1. amorphous oxide with a metal composition of In:Ga:Zn = 5:1:6, O atom (bonded to 2 In and 2 Zn; 3.45 Å from the defect) at interstitial H (charge +1; as a hydroxyl; nearest metals Zn at 2.4 Å, Zn at 2.4 Å, In at 2.6 Å, Ga at 2.7 Å and In at 2.9 Å): LAK on r²SCAN geometries (remark: such values missed their lab check; a learned potential made the glass) quadrupole coupling C_Q of ¹⁷O 2.71 MHz
2. isolated B adatom on the bare NiAl(110) surface: r²SCAN+rVV10 (remark: not checked against measurements) adsorption energy from the free atom (negative if bound) -5.635 eV
3. amorphous InZnO_x (In/Zn = 2/1), O atom (bonded to 2 In and 2 Zn; 3.05 Å from the defect) at interstitial H (charge -1; as H on metal; nearest metals In at 1.9 Å, In at 1.9 Å, In at 2.5 Å, In at 3.1 Å and In at 3.4 Å): r2SCAN meta-GGA (remark: not checked against measurements; a learned potential made the glass; the structure isn't a minimum in HSE06; usually not the lowest form at this charge; includes a lasting rearrangement of the glass; without the cell's charged background, about 0.2 eV higher per unit of positive charge; with the core hole its sign may differ) initial-state O 1s binding-energy shift (relative to its element's mean in the defect-free film) 0.47 eV, initial-state O 1s binding-energy shift (relative to the same atom without the defect) -0.16 eV
4. amorphous In-Ga-Zn oxide (In:Ga:Zn = 2:3:1), O atom (bonded to 1 In, 2 Ga and 1 Zn; to 2 In and 2 Zn without the defect; 2.87 Å from the defect) at interstitial H (charge -1; as H on metal; nearest metals Zn at 1.7 Å, Zn at 2.0 Å, In at 2.4 Å, In at 2.8 Å and Ga at 3.6 Å): r2SCAN meta-GGA (remark: not checked against measurements; a learned potential made the glass; usually not the lowest form at this charge; includes a lasting rearrangement of the glass; without the cell's charged background, about 0.2 eV higher per unit of positive charge; with the core hole its sign may differ) initial-state O 1s binding-energy shift (relative to its element's mean in the defect-free film) 0.06 eV, initial-state O 1s binding-energy shift (relative to the same atom without the defect) 0.47 eV
5. CHOH adsorbed on the (10$\bar{1}$5) surface of ruthenium precovered with 2.2 tmm per nm², 1.35 nm² cell, tmm: trimethylenemethane: rev-vdW-DF2 (remark: this method missed its lab check on clean surfaces; the layer rearranges into a lower form than its reference; the layer has a lower arrangement that the search missed; the search may have missed a lower arrangement of the layer) formation energy (against CH4(g), H2O(g) and H2(g)) 0.88 eV, change in adsorption energy from the clean surface (positive if weaker) 0.03 eV
6. the gas-phase protolysis Co(EtCp)2 + CH3OH → Co(CH3O)(EtCp) + EtCpH, EtCpH: 1-ethylcyclopentadiene: PBE0-D3(BJ)//ωB97X-D3(BJ) (remark: the same calculation in ωB97M-V missed its lab check on activation energies; the saddle lies below the separated products; part of the path wasn't followed, so the barrier may be higher) activation enthalpy at 298 K (from separated reactants, doublet path) 84.6 kJ/mol
7. aqueous cleavage of the Si-H bond of Si-H on the dimer of a nine-atom cage cut from Si(100) and capped with H (a cluster model of silicon) by OH⁻ with N(CH3)4⁺, 3 further explicit waters, etchant at 1 mol/L, its parts already together, associative path: ωB97M-V/SMD//B3LYP-D4 (remark: this method missed its lab check) electronic energy of the reactant complex relative to the separated reactants -31.5 kJ/mol, electronic energy of the first transition state relative to the separated reactants (Si-O forms) -21.5 kJ/mol, electronic energy of the intermediate relative to the separated reactants (adduct) -49.5 kJ/mol, electronic energy of the second transition state relative to the separated reactants (Si-H breaks and H transfer) 17.4 kJ/mol, electronic energy of the product complex relative to the separated reactants -101.1 kJ/mol
8. amorphous GaZnO_x (Ga/Zn = 1/2), O atom (bonded to 1 Ga and 2 Zn; to 2 Ga and 2 Zn without the defect; 2.01 Å from the defect) at an O vacancy (charge +2; the missing O was bonded to 3 Zn; nearest metals Zn at 2.1 Å, Zn at 2.7 Å, Zn at 2.7 Å, Ga at 3.2 Å and Zn at 3.3 Å): r2SCAN meta-GGA (remark: such values missed their lab check; a learned potential made the glass; includes a lasting rearrangement of the glass) quadrupole coupling C_Q of ¹⁷O 5.51 MHz, field-gradient asymmetry η 0.33
9. HfZrO$_4$ [Pc], nearest-neighbor Sr$_{\mathrm{Hf}}$–Si$_{\mathrm{Hf}}$ pair, polar orthorhombic phase, Hf and Zr in alternate (001) planes, charge -1, spin 1/2, about C1 symmetry, nucleus: Sr with 8 O at 2.35 to 2.93 Å, part of the defect, 4.54 Å from the atom with the most spin: r²SCAN on HSE06 geometries (remark: this charge is never the stable one; the isotropic part lacks core polarization) isotropic ⁸⁷Sr hyperfine coupling a -6.67 MHz, axial ⁸⁷Sr hyperfine coupling b (A∥ = a + 2b) -1.39 MHz
10. a-In$_2$O$_3$, H atom (neighbours In at 1.80 Å (which has 5 O); nearest O at 2.62 and 2.85 Å) at an O vacancy holding one H (charge +1; as H on metal; the missing O was bonded to 4 In; nearest metals In at 2.0 Å, In at 2.4 Å, In at 2.5 Å, In at 2.6 Å and In at 3.4 Å): r2SCAN meta-GGA (remark: such values missed their lab check, which had only other elements; a learned potential made the glass) quadrupole coupling C_Q of ²H 0.051 MHz, field-gradient asymmetry η 0.09
11. hydroxylated hexagonal La2O3(0001), with 10.0 OH per nm², band of the bend of OH bonded to two La (mixed with the bend of OH bonded to three La; the 2nd highest in wavenumber of 3 such; one mode per cell) at the reacting site before the step O-H* + MoO2Cl2 → O-MoO2Cl* + HCl, 1.2 nm² cell: rev-vdW-DF2 (remark: not checked against measurements; one of several forms of this termination) infrared intensity (per cell, field normal to the surface) 16 km/mol
12. alpha-Al$_2$O$_3$ [R$\bar{3}$c], nearest-neighbor Si$_{\mathrm{Al}}$–Ga$_{\mathrm{Al}}$ pair, in its lowest form at each charge: HSE06 hybrid DFT (remark: not checked against measurements) relaxation volume (charge +1, Fermi level at the valence band top) 0.3 Å³, relaxation volume (charge +1, Fermi level at the conduction band bottom) 8.6 Å³, slope of the formation energy with tensile biaxial strain in the (001) plane (charge +1, Fermi level at the valence band top) 72 meV/%, slope of the formation energy with tensile strain under uniaxial stress along [100] (charge +1, Fermi level at the valence band top, minimum over orientations) 22 meV/%, slope of the formation energy with tensile strain under uniaxial stress along [100] (charge +1, Fermi level at the valence band top, maximum over orientations) 29 meV/%